Simulation summary

bare W(110), reaction EtI → C2H5* + I* (EtI = iodoethane), 1.13 nm² cell, gas at 10 Pa by transition-state theory on rev-vdW-DF2//r²SCAN+rVV10 (remark: this method missed its lab check on sticking probabilities; with estimated vibrations) -> Arrhenius activation energy at 250 °C, relative to the adsorbed state 0.17 eV, log10 k_fwd (k_fwd in s⁻¹, adsorbed reactant) at 250 °C 12.0, log10 of the backward rate constant (s⁻¹) at 250 °C -6.6, log10 of the probability of reaction per gas-surface collision at 250 °C 0.0